hcp Ag
functional: rev-vdW-DF2
density of states within about 0.4 eV of the Fermi energy: 0.282 states/eV per atom

CsCl-type TiRu, Sr dopant on a Ti site, 1 in 16
functional: BEEF-vdW
density of states within about 0.4 eV of the Fermi energy: 0.348 states/eV per atom

HfZr4In (P2/m)
functional: HISS
density of states within about 0.4 eV of the Fermi energy: 0.843 states/eV per atom

Mg14GaSn (P-6m2)
functional: r²SCAN
density of states within about 0.4 eV of the Fermi energy: 0.392 states/eV per atom

PtAgCuAl9 (P4mm)
functional: N12
density of states within about 0.4 eV of the Fermi energy: 0.303 states/eV per atom

Au2In6Sn (P-3m1), neutral Sn vacancy, 36-atom cell
functional: PBEsol
density of states within about 0.4 eV of the Fermi energy: 0.390 states/eV per atom

CaAu2Al (R-3m)
functional: PBEsol
density of states within about 0.4 eV of the Fermi energy: 0.447 states/eV per atom

Pd4Cu3As (I4/mmm), neutral As vacancy, 32-atom cell
functional: PBEsol
density of states within about 0.4 eV of the Fermi energy: 0.390 states/eV per atom

La2Pd3NiGa2 (P3m1)
functional: HSE06
density of states within about 0.4 eV of the Fermi energy: 0.465 states/eV per atom

Pt2B (P63/mmc), Ni dopant on a Pt site, 1 in 16
functional: r²SCAN
density of states within about 0.4 eV of the Fermi energy: 0.475 states/eV per atom

Bi3Se4 (R-3m)
functional: rVV10
density of states within about 0.4 eV of the Fermi energy: 0.410 states/eV per atom

Ni6Zn2Ge (P-62m)
functional: SOGGA
density of states within about 0.4 eV of the Fermi energy: 0.914 states/eV per atom

Ca2MgPt4Al3 (P-4m2), In dopant on a Mg site, 1 in 4
functional: vdW-DF2
density of states within about 0.4 eV of the Fermi energy: 0.492 states/eV per atom

CeCrS3 (Pnma)
functional: r²SCAN
density of states within about 0.4 eV of the Fermi energy: 0.594 states/eV per atom
DOS spin polarization near EF: 85.78 %
highest spin magnetic moment among all atomic sites: 2.975 Bohr magnetons

ScRhNi4 (F-43m)
functional: HISS
density of states within about 0.4 eV of the Fermi energy: 0.559 states/eV per atom
DOS spin polarization near EF: -60.32 %
highest spin magnetic moment among all atomic sites: 1.005 Bohr magnetons

Ti5VGa6 (Immm)
functional: BEEF-vdW
density of states within about 0.4 eV of the Fermi energy: 0.705 states/eV per atom

Pd3Pt2NiGe3 (Pm)
functional: AM05
density of states within about 0.4 eV of the Fermi energy: 0.273 states/eV per atom

B20 PtAl (P213), Mn dopant on a Pt site, 1 in 16
functional: r²SCAN
density of states within about 0.4 eV of the Fermi energy: 0.172 states/eV per atom
DOS spin polarization near EF: -36.10 %
net spin magnetic moment per cell: 4.05 Bohr magnetons
highest spin magnetic moment among all atomic sites: 3.702 Bohr magnetons

BaMgAuZn (R3m)
functional: r²SCAN
density of states within about 0.4 eV of the Fermi energy: 0.562 states/eV per atom

Nb2Mo2S3Se5 (P3m1), Ta substituting for Nb (site 2 of 2), 1 in 6
functional: GFN1-xTB (tight binding)
remark: doubtful: it relaxed to a cell whose proportions differ from the given one's by over 8%
density of states within about 0.4 eV of the Fermi energy: 0.580 states/eV per atom

SrMg3Cu8 (P3m1), Cd substituting for Mg (next to 12 Cu and 4 Mg), 1 in 9
functional: r²SCAN
density of states within about 0.4 eV of the Fermi energy: 0.326 states/eV per atom

Ti4Cu2O (Fd-3m), In dopant on a Cu site, 1 in 8
functional: TM
density of states within about 0.4 eV of the Fermi energy: 0.863 states/eV per atom
DOS spin polarization near EF: -6.06 %
net spin magnetic moment per cell: 2.399 Bohr magnetons
highest spin magnetic moment among all atomic sites: 0.291 Bohr magnetons

TiIr2RhAl4 (R-3m)
functional: PBEsol
remark: not the ground state
density of states within about 0.4 eV of the Fermi energy: 0.622 states/eV per atom
DOS spin polarization near EF: 24.38 %
highest spin magnetic moment among all atomic sites: 0.802 Bohr magnetons

CmO2 (Fm-3m), Y dopant on a Cm site, 1 in 8
functional: r²SCAN
remark: doubtful
density of states within about 0.4 eV of the Fermi energy: 0.561 states/eV per atom
DOS spin polarization near EF: 100 %

HfTi4Te10 (P-3m1), Se substituting for Te (site 5 of 5), 1 in 30
functional: r2SCAN+D3(BJ)
density of states within about 0.4 eV of the Fermi energy: 0.449 states/eV per atom

Y2CrFe3Co2C2 (Fmmm)
functional: HSE06
remark: doubtful: the cell isn't fully relaxed
density of states within about 0.4 eV of the Fermi energy: 0.290 states/eV per atom
DOS spin polarization near EF: -47.71 %
highest spin magnetic moment among all atomic sites: 2.943 Bohr magnetons
E_mix (ref. YFe2CoC and YCr2CoC, both P4/mmm): 26.55 meV/atom

RhAuCu14 (Amm2), neutral Au-on-Cu antisite (site 1 of 7), 48-atom cell
functional: HSE06
density of states within about 0.4 eV of the Fermi energy: 0.262 states/eV per atom

BaMo6Te8 (R-3)
functional: optB88-vdW
remark: doubtful: the average over energy may be far from the value at the Fermi level itself, and can even change the other way
density of states within about 0.4 eV of the Fermi energy: 0.340 states/eV per atom

Ni3PtTiSi3 (Cmm2)
functional: r²SCAN
density of states within about 0.4 eV of the Fermi energy: 0.473 states/eV per atom

ordered Ta0.5Nb0.5 (Fd-3m)
functional: r²SCAN
density of states within about 0.4 eV of the Fermi energy: 1.355 states/eV per atom

NbFe2Pd (P4/mmm)
functional: r²SCAN
density of states within about 0.4 eV of the Fermi energy: 0.590 states/eV per atom
DOS spin polarization near EF: -70.81 %
highest spin magnetic moment among all atomic sites: 2.259 Bohr magnetons

AgPSe (Pnma)
functional: PBEsol
remark: doubtful: the average over energy may be far from the value at the Fermi level itself, and can even change the other way
density of states within about 0.4 eV of the Fermi energy: 0.166 states/eV per atom